r2SCAN + T-matrix and Boltzmann transport gives Zn-site Na (Na_Zn) in rhombohedral indium gallium zinc oxide [R3m, No. 160] (ordered cell, q = -1, no phonon-electron scattering, n_def = 1e20 cm⁻³, isotropic average) (remark: this method missed its lab check on dopants that give free carriers; the defect's scattering is probably a little low; the change in the bonds probably reaches beyond the atoms calculated; the real, disordered material conducts heat much less well) a lattice contribution to the thermal conductivity at 200 K of 38.3 W m-1 K-1, a lattice contribution to the thermal conductivity at 400 K of 16.2 W m-1 K-1 and a lattice contribution to the thermal conductivity at 600 K of 10.4 W m-1 K-1.
r2SCAN + T-matrix and Boltzmann transport predicts that a vacancy on N's site in BN [F-43m] (charge +1, no free-carrier scattering, 1e20 defects/cm³) (remark: this method missed its lab check on dopants that give free carriers; the defect's scattering is probably a little low; a lower structure may have been missed; this charge state may not be the stable one) has a lattice contribution to the thermal conductivity at 200 K of 777 W m-1 K-1, a lattice contribution to the thermal conductivity at 400 K of 312 W m-1 K-1 and a lattice contribution to the thermal conductivity at 600 K of 249 W m-1 K-1.
r2SCAN + T-matrix and Boltzmann transport predicts that C in an interstitial position (C_i) in wurtzite aluminum nitride (q = -2, defect density 1×10²⁰ cm⁻³, without phonon-carrier scattering, orientational average) (remark: this method missed its lab check on dopants that give free carriers; the defect's scattering is probably a little low) has a lattice contribution to the thermal conductivity at 200 K of 206 W m-1 K-1, a lattice contribution to the thermal conductivity at 400 K of 111 W m-1 K-1 and a lattice contribution to the thermal conductivity at 600 K of 80.0 W m-1 K-1.
PBEsol (partly with r2SCAN force constants) + T-matrix and Boltzmann transport predicts that Nb on Si's site in 4H-SiC [P63mc] (4H polytype, quasi-cubic (k) Si site, charge +1, no free-carrier scattering, 1e20 defects/cm³, averaged over directions) (remark: the same calculation in r2SCAN missed its lab check on dopants that give free carriers; the defect's scattering is probably a little low; from a small supercell, whose images affect the defect strongly) has a lattice contribution to the thermal conductivity at 200 K of 249 W m-1 K-1, a lattice contribution to the thermal conductivity at 400 K of 120 W m-1 K-1 and a lattice contribution to the thermal conductivity at 600 K of 82.9 W m-1 K-1.
PBEsol (partly with r2SCAN force constants) + T-matrix and Boltzmann transport predicts that H in an interstitial position (H_i) in cubic magnesium oxide [Fm-3m, No. 225] (1×10²⁰ cm⁻³ of defects in the -1 charge state, neglecting phonon-carrier scattering) (remark: the same calculation in r2SCAN missed its lab check on dopants that give free carriers; the defect's scattering is probably a little low) has a lattice contribution to the thermal conductivity at 200 K of 58.2 W m-1 K-1, a lattice contribution to the thermal conductivity at 400 K of 31.5 W m-1 K-1 and a lattice contribution to the thermal conductivity at 600 K of 20.9 W m-1 K-1.
HSE06 (partly with r2SCAN force constants) + T-matrix and Boltzmann transport gives As in an interstitial position (As_i) in cubic carbon [Fd-3m, No. 227] (charge state +2, 1 unpaired electron, free-carrier scattering neglected, defect concentration 1 × 10²⁰ cm⁻³) (remark: the same calculation in r2SCAN missed its lab check on dopants that give free carriers; leaves out scattering by the defect's spin or reorientation; from a small supercell, whose images affect the defect strongly) a lattice contribution to the thermal conductivity at 200 K of 718 W m-1 K-1, a lattice contribution to the thermal conductivity at 400 K of 372 W m-1 K-1 and a lattice contribution to the thermal conductivity at 600 K of 341 W m-1 K-1.
r2SCAN + T-matrix and Boltzmann transport gives Ga-site Ge (Ge_Ga) in β-gallium oxide (tetrahedrally coordinated Ga site, charge state +1, free-carrier scattering neglected, defect concentration 1 × 10²⁰ cm⁻³, directionally averaged) (remark: this method missed its lab check on dopants that give free carriers; the defect's scattering is probably a little low) a lattice contribution to the thermal conductivity at 200 K of 30.3 W m-1 K-1, a lattice contribution to the thermal conductivity at 400 K of 13.1 W m-1 K-1 and a lattice contribution to the thermal conductivity at 600 K of 8.45 W m-1 K-1.
PBEsol (partly with r2SCAN force constants) + T-matrix and Boltzmann transport gives Ca on Ga's site in zinc-blende GaAs [F-43m] (charge -1, no free-carrier scattering, 1e20 defects/cm³) (remark: the same calculation in r2SCAN missed its lab check on dopants that give free carriers; the defect's scattering is probably a little low; from a small supercell, whose images affect the defect strongly) a lattice contribution to the thermal conductivity at 200 K of 23.2 W m-1 K-1, a lattice contribution to the thermal conductivity at 400 K of 13.5 W m-1 K-1 and a lattice contribution to the thermal conductivity at 600 K of 9.60 W m-1 K-1.
PBEsol (partly with r2SCAN force constants) + T-matrix and Boltzmann transport gives a S substitutional (S_Si) in diamond cubic silicon [Fd-3m, No. 227] (1×10²⁰ cm⁻³ of defects in the +2 charge state, neglecting phonon-carrier scattering) (remark: the same calculation in r2SCAN missed its lab check on dopants that give free carriers; from a small supercell, whose images affect the defect strongly) a lattice contribution to the thermal conductivity at 200 K of 176 W m-1 K-1, a lattice contribution to the thermal conductivity at 400 K of 76.6 W m-1 K-1 and a lattice contribution to the thermal conductivity at 600 K of 48.9 W m-1 K-1.
HSE06 (partly with r2SCAN force constants) + T-matrix and Boltzmann transport predicts that Ga-site Sb (Sb_Ga) in wurtzite gallium nitride (isotropic average, with 1e20 neutral defects per cm³) (remark: the same calculation in r2SCAN missed its lab check) has a lattice contribution to the thermal conductivity at 200 K of 129 W m-1 K-1, a lattice contribution to the thermal conductivity at 400 K of 74.1 W m-1 K-1 and a lattice contribution to the thermal conductivity at 600 K of 55.0 W m-1 K-1.
r2SCAN + T-matrix and Boltzmann transport predicts that Al-site Si (Si_Al) in α-alumina [R-3c, No. 167] (q = +1, defect density 1×10²⁰ cm⁻³, without phonon-carrier scattering, orientational average) (remark: this method missed its lab check on dopants that give free carriers; the defect's scattering is probably a little low) has a lattice contribution to the thermal conductivity at 200 K of 73.0 W m-1 K-1, a lattice contribution to the thermal conductivity at 400 K of 26.3 W m-1 K-1 and a lattice contribution to the thermal conductivity at 600 K of 16.7 W m-1 K-1.
PBEsol (partly with r2SCAN force constants) + T-matrix and Boltzmann transport predicts that B on Be's site in wurtzite BeO [P63mc] (charge +1, no free-carrier scattering, 1e20 defects/cm³, averaged over directions) (remark: the same calculation in r2SCAN missed its lab check on dopants that give free carriers; the defect's scattering is probably a little low) has a lattice contribution to the thermal conductivity at 200 K of 505 W m-1 K-1, a lattice contribution to the thermal conductivity at 400 K of 193 W m-1 K-1 and a lattice contribution to the thermal conductivity at 600 K of 122 W m-1 K-1.
r2SCAN + T-matrix and Boltzmann transport predicts that Cu in an interstitial position (Cu_i) in cubic gallium phosphide (1×10²⁰ cm⁻³ of defects in the +1 charge state, neglecting phonon-carrier scattering) (remark: this method missed its lab check on dopants that give free carriers; the defect's scattering is probably a little low; may not be converged in the phonon mesh) has a lattice contribution to the thermal conductivity at 200 K of 51.2 W m-1 K-1, a lattice contribution to the thermal conductivity at 400 K of 28.0 W m-1 K-1 and a lattice contribution to the thermal conductivity at 600 K of 20.0 W m-1 K-1.
r2SCAN + T-matrix and Boltzmann transport gives Si-site In (In_Si) in zinc blende Ge0.5Si0.5 [F-43m, No. 216] (ordered model, q = -1, n_def = 1×10²⁰ cm⁻³, without phonon-carrier scattering) (remark: this method missed its lab check on dopants that give free carriers; the real, disordered material conducts heat much less well) a lattice contribution to the thermal conductivity at 200 K of 65.7 W m-1 K-1, a lattice contribution to the thermal conductivity at 400 K of 38.4 W m-1 K-1 and a lattice contribution to the thermal conductivity at 600 K of 28.8 W m-1 K-1.
PBEsol (partly with r2SCAN force constants) + T-matrix and Boltzmann transport gives As-site Sn (Sn_As) in cubic boron arsenide (1×10²⁰ cm⁻³ of defects in the -1 charge state, neglecting phonon-carrier scattering) (remark: the same calculation in r2SCAN missed its lab check on dopants that give free carriers) a lattice contribution to the thermal conductivity at 200 K of 262 W m-1 K-1, a lattice contribution to the thermal conductivity at 400 K of 160 W m-1 K-1 and a lattice contribution to the thermal conductivity at 600 K of 122 W m-1 K-1.